r2SCAN+rVV10 predicts that Ag (111) on a K₂S (111) substrate (remark: this method failed a lab check: work of separation) has an interfacial work of separation of 0.368 J m-2.

r2SCAN+rVV10 predicts that ScN (100) on a La₂SiO₅ (010) substrate has an interfacial work of separation of 0.875 J m-2, a closest atomic contact across the interface of 2.09 Å and an interface dipole of 0.291 eV.

r2SCAN+rVV10 with HSE06 band edges gives monoclinic BiVO₄ (010) on NdN (100) (remark: 4f levels left out) a valence band offset ΔEv (positive if lower in the substrate) of -2.82 eV and a conduction band offset ΔEc (positive if lower in the substrate) of -0.176 eV.

r2SCAN+rVV10 predicts that PrCd (100) on a cubic CdS (100) substrate (remark: this method failed a lab check: work of separation) has an interfacial work of separation of 2.49 J m-2.